Computed values

Compound & Space group & System & Functional & Result \\
\hline
ScZn3Ag4 & Im-3m & - & DFT-PBE & density of states at the Fermi level 0.506 states/eV per atom \\
Sb & Pm-3m & at 1 GPa & r2SCAN+rVV10 & density of states at the Fermi level 0.440 states/eV per atom; mean Fermi velocity 16.82 10⁵ m/s \\